First-principles data

Mo2 Ta5(0001) slab [No. 166], 6.5 Å film by EAM (force field) => specific surface energy 2.8 J/m2
Hf1 N5 Nb4(100) slab [No. 87], 10.5 Å film by SevenNet-l3i5 (machine-learned potential) => specific surface energy 1.4 J/m2